{"compound": "NdBi", "space_group": "Fm-3m", "system": "(110) surface, ending in half a plane of NdBi over NdBi", "method": "r²SCAN+rVV10", "surface energy [J/m2]": 1.0}
{"compound": "Pd3Zn5(221) surface", "space_group": "Cmmm, No. 65", "system": "PdZn termination above PdZn3", "method": "r²SCAN", "surface energy [J/m2]": 1.2}
{"compound": "Sc4NiPt2Zn(10-11) surface", "space_group": "R-3m, No. 166", "system": "a half layer of Zn termination above Sc", "method": "r²SCAN", "surface energy [J/m2]": 1.4}
{"compound": "SbF5", "space_group": "C2/c", "system": "(510) surface, ending in F (out of 5 F) over 2 F (out of 5 F), 3 F (out of 5 F), 2 Sb, 4 F (out of 5 F) and 5 F", "method": "r²SCAN+rVV10", "surface energy [J/m2]": 0.2}